We ran AM05+SOC on Cd2P2Ra [P-3m1, #164] and found that its theoretical minimum direct energy gap is 0.447 eV. We ran M06-SX on two-layer pseudowollastonite (CaSiO3) [C2/c] (+1.2% uniaxial strain along [001]) and found that its theoretical minimum direct energy gap is 6.811 eV. When hexagonal perovskite Ba5O15Ta4 ((0001) biaxial strain, ε = +1%) is calculated with DFT (PBEsol), the theoretical minimum direct energy gap is 3.051 eV. We ran r2SCAN meta-GGA on CaCdS4Zn2 [Amm2, #38] (+1.5% uniaxial deformation along [100], cell otherwise fixed) and found that its theoretical minimum direct energy gap is 2.122 eV. When BCuOSe [Cc, #9] (under 1.5 GPa pressure) is calculated with HISS+SOC, the theoretical minimum direct energy gap is 3.106 eV. We ran PBE0-1/3 on LiNbO3-type ZnSnO3 [R3c] and found that its theoretical minimum direct energy gap is 4.694 eV. When it is measured, the band gap is 3.4 eV. When AsB4PSb2 [I-42m, #121] ((001) biaxial strain, ε = +3%) is calculated with r2SCAN+D3(BJ), the theoretical minimum direct energy gap is 0.717 eV. We ran QSGW on AsBeK [P-6m2, #187] and found that its theoretical minimum direct energy gap is 2.328 eV. When As2CaMg2 [P-3m1, #164] is calculated with GLLB-SC, the theoretical minimum direct energy gap is 3.089 eV. We ran DFT-LDA on AlH6NaSr [F-43m, #216] (sheared by +1.5% between the [001] and [110] axes) and found that its theoretical minimum direct energy gap is 2.186 eV. We ran DFT (PBEsol) on MgS [P4/nmm, #129] and found that its theoretical minimum direct energy gap is 2.649 eV. We ran HISS+SOC on HgCd4S2Se3 [R3m] and found that its theoretical minimum direct energy gap is 1.397 eV.